HSE06 hybrid DFT gives the O-Ge pair (O_i–Ge_Si) in beta-trisilicon tetranitride (remark: the host may rearrange around Ge_Si–O_i(-2); the host may rearrange around O_i(-2)) a pairing energy ((Ge_Si-O_i)′′ from Ge_Si^{×} + O_i′′, positive if bound) of 0.17 eV.
HSE06 hybrid DFT gives the (0 0 1) surface plane of AlInSb2 [P-4m2] (outermost layer half a layer of In, subsurface Sb, from the bulk band edges) a CBM depth below vacuum of 3.4 eV.
HSE06 hybrid DFT gives Se at the Br position in ZnBr2 (zinc dibromide) [I41/acd] (32g site at (0.01, -0.0, 0.88)) a trap level Et − Ev (+1/0) of 1.08 eV, a trap depth Ec − Et (+1/0) of 3.44 eV, a trap level Et − Ev (0/-1) of 2.43 eV and a trap depth Ec − Et (0/-1) of 2.08 eV.
r2SCAN meta-GGA gives a neutral Al vacancy defect in eta-Al2NiTi3N (Al-rich limit) an unrelaxed E_form of 3.37 eV.